Simulation summary

Crystal & Symmetry & System & Method & Result \\
\hline
D022 TiAl3 & I4/mmm & +0.75% biaxial strain in the (001) plane & PBEsol & resistivity–mean free path product in the basal plane 14.11 10⁻¹⁶ Ω m²; (ρλ)_c 14.81 10⁻¹⁶ Ω m²; energy relative to the unstrained structure 1.599 meV per atom; mean in-plane stress σ_∥ (positive = tensile) 1.982 GPa \\
HfNbCN & P3m1 & - & r2SCAN & resistivity–mean free path product in the basal plane 42.52 10⁻¹⁶ Ω m²; (ρλ)_c 19.16 10⁻¹⁶ Ω m²; Poisson's ratio (Hill) 0.263; speed of sound (longitudinal, polycrystalline) 6.798 km/s; aggregate shear-wave velocity V_S 3.856 km/s; Debye temperature (elastic) 566.3 K \\
HfZn3 & I4/mmm & in the HfAl3 lattice & PBEsol & resistivity–mean free path product in the basal plane 7.861 10⁻¹⁶ Ω m²; (ρλ)_c 7.481 10⁻¹⁶ Ω m² \\
NaCl-type InTe & - & ε_biax = -1% in the (111) plane & PBEsol & resistivity–mean free path product in the basal plane 11.79 10⁻¹⁶ Ω m²; (ρλ)_c 11.23 10⁻¹⁶ Ω m²; mean in-plane stress σ_∥ (positive = tensile) -0.639 GPa \\
L12 ZrIr3 & Pm-3m & -1.5% biaxial strain in the (001) plane & PBEsol & resistivity–mean free path product in the basal plane 7.596 10⁻¹⁶ Ω m²; (ρλ)_c 8.252 10⁻¹⁶ Ω m²; energy relative to the unstrained structure 9.555 meV per atom; mean in-plane stress σ_∥ (positive = tensile) -6.952 GPa \\
tetragonal HfH2 & - & ε_biax = -1.6% in the (001) plane & r2SCAN & resistivity–mean free path product in the basal plane 18.23 10⁻¹⁶ Ω m²; (ρλ)_c 17.27 10⁻¹⁶ Ω m²; energy relative to the unstrained structure 2.912 meV per atom; mean in-plane stress σ_∥ (positive = tensile) -3.037 GPa \\
rock-salt TaC & - & ε_biax = +1.6% in the (001) plane & LDA & resistivity–mean free path product in the basal plane 7.022 10⁻¹⁶ Ω m²; (ρλ)_c 6.963 10⁻¹⁶ Ω m²; energy relative to the unstrained structure 14.26 meV per atom; mean in-plane stress σ_∥ (positive = tensile) 12.93 GPa \\
CoAgAl3 & P3m1 & - & r2SCAN & resistivity–mean free path product in the basal plane 13.89 10⁻¹⁶ Ω m²; (ρλ)_c 28.05 10⁻¹⁶ Ω m²; Poisson's ratio (Hill) 0.246; speed of sound (longitudinal, polycrystalline) 6.502 km/s; aggregate shear-wave velocity V_S 3.774 km/s; Debye temperature (elastic) 503.2 K \\
SrSi2 & P-3m1 & - & PBE & resistivity–mean free path product in the basal plane 31.42 10⁻¹⁶ Ω m²; (ρλ)_c 49.55 10⁻¹⁶ Ω m² \\
CoCuAl3 & P3m1 & - & PBEsol & resistivity–mean free path product in the basal plane 12.95 10⁻¹⁶ Ω m²; (ρλ)_c 24.20 10⁻¹⁶ Ω m²; Poisson's ratio (Hill) 0.231; speed of sound (longitudinal, polycrystalline) 7.160 km/s; aggregate shear-wave velocity V_S 4.235 km/s; Debye temperature (elastic) 582.0 K \\
MoW2 & I4/mmm & - & PBEsol & resistivity–mean free path product in the basal plane 7.378 10⁻¹⁶ Ω m²; (ρλ)_c 7.186 10⁻¹⁶ Ω m² \\
Au & Fm-3m & ε_biax = +2% in the (001) plane & PW91 & resistivity–mean free path product in the basal plane 8.686 10⁻¹⁶ Ω m²; (ρλ)_c 8.880 10⁻¹⁶ Ω m²; mean in-plane stress σ_∥ (positive = tensile) 0.424 GPa \\
Pt & Fm-3m & +1.5% biaxial strain in the (001) plane & LDA & resistivity–mean free path product in the basal plane 3.524 10⁻¹⁶ Ω m²; (ρλ)_c 3.423 10⁻¹⁶ Ω m² \\
W3Nb2 & I4/mmm & - & PBEsol & resistivity–mean free path product in the basal plane 7.397 10⁻¹⁶ Ω m²; (ρλ)_c 9.406 10⁻¹⁶ Ω m²; Poisson's ratio (Hill) 0.321; speed of sound (longitudinal, polycrystalline) 5.182 km/s; aggregate shear-wave velocity V_S 2.663 km/s; Debye temperature (elastic) 350.2 K \\
AlAg & P3m1 & - & PBEsol & resistivity–mean free path product in the basal plane 10.80 10⁻¹⁶ Ω m²; (ρλ)_c 12.71 10⁻¹⁶ Ω m² \\
Ti2NbCN2 & I4mm & - & PBEsol & resistivity–mean free path product in the basal plane 6.182 10⁻¹⁶ Ω m²; (ρλ)_c 16.92 10⁻¹⁶ Ω m²; Poisson's ratio (Hill) 0.235; speed of sound (longitudinal, polycrystalline) 9.305 km/s; aggregate shear-wave velocity V_S 5.478 km/s; Debye temperature (elastic) 840.6 K \\
Pt3Ir & P-6m2 & - & r2SCAN & resistivity–mean free path product in the basal plane 4.456 10⁻¹⁶ Ω m²; (ρλ)_c 6.420 10⁻¹⁶ Ω m² \\
rock-salt SnAs & Fm-3m & -1% uniaxial deformation along [001] & r2SCAN & resistivity–mean free path product in the basal plane 9.778 10⁻¹⁶ Ω m²; (ρλ)_c 9.343 10⁻¹⁶ Ω m²; energy relative to the unstrained structure 1.283 meV per atom; uniaxial stress (+ tensile, − compressive) -1.687 GPa \\
NiAs-type PtSn & P63/mmc & - & PBEsol & resistivity–mean free path product in the basal plane 8.481 10⁻¹⁶ Ω m²; (ρλ)_c 16.22 10⁻¹⁶ Ω m² \\
hcp Hf & - & pressurized to 2 GPa & r2SCAN & resistivity–mean free path product in the basal plane 15.19 10⁻¹⁶ Ω m²; (ρλ)_c 11.98 10⁻¹⁶ Ω m² \\
Ta & Im-3m & under biaxial strain of +1% in the (001) plane, other dimensions fixed & PBE & resistivity–mean free path product in the basal plane 4.265 10⁻¹⁶ Ω m²; (ρλ)_c 4.170 10⁻¹⁶ Ω m² \\
AlCu & R-3m & in the PtCu lattice & LDA & resistivity–mean free path product in the basal plane 7.413 10⁻¹⁶ Ω m²; (ρλ)_c 10.03 10⁻¹⁶ Ω m² \\
TiNbC & P3m1 & - & r2SCAN & resistivity–mean free path product in the basal plane 8.202 10⁻¹⁶ Ω m²; (ρλ)_c 8.636 10⁻¹⁶ Ω m² \\
TaVMoC2 & R3m & - & PBEsol & resistivity–mean free path product in the basal plane 8.469 10⁻¹⁶ Ω m²; (ρλ)_c 6.970 10⁻¹⁶ Ω m²; Poisson's ratio (Hill) 0.281; speed of sound (longitudinal, polycrystalline) 6.798 km/s; aggregate shear-wave velocity V_S 3.751 km/s; Debye temperature (elastic) 555.5 K \\